Simulation summary

Se on Si's site next to Se on Si's site in diamond cubic Si (Fd-3m) (charge +1, spin 1/2, about D3d symmetry, nucleus: Se with 3 Si at 2.40 Å, part of the defect, 2.4 Å from the atom with the most spin, mean of 2 alike) was studied in HSE06 (remark: probably depends on the cell's size; sensitive to the k-mesh; the isotropic part lacks core polarization; in a test radical the isotropic part was over 25% off the all-electron value), where its principal ⁷⁷Se hyperfine value (smallest in size) equals 602 MHz, its principal ⁷⁷Se hyperfine value (middle in size) equals 602 MHz and its principal ⁷⁷Se hyperfine value (largest in size) equals 619 MHz.